Ba2MnIrO6 (Fm-3m, cubic) by r2SCAN+U → vibrational free energy (50 K) 49 meV/atom, vibrational free energy (100 K) 46 meV/atom, vibrational free energy (200 K) 32 meV/atom, vibrational free energy (298 K) 9 meV/atom, vibrational free energy (600 K) -102 meV/atom, vibrational free energy (1000 K) -307 meV/atom
Cd2SiO4 (Fddd) by HSE06 → electronic permittivity 3.47, refractive index 1.86, birefringence 0.066, reflectance below the gap 0.091, electronic polarisability 9.44 Å³ per formula unit; vs experimental value: size of the birefringence 0.014 (at 589 nm)
BaV(SO4)2 (R-3, rhombohedral) by r2SCAN+U → mean on site force constant (Ba) 79 N/m, mean on site force constant (V) 211 N/m, mean on site force constant (S) 1239 N/m, mean on site force constant (O) 363 N/m
AgCuHgSiS4 (I-4, tetragonal), at 300 K by r2SCAN → median free path (heat carriers) 17 nm, median speed (heat carriers) 1.5 km/s, median lifetime (heat carriers) 11 ps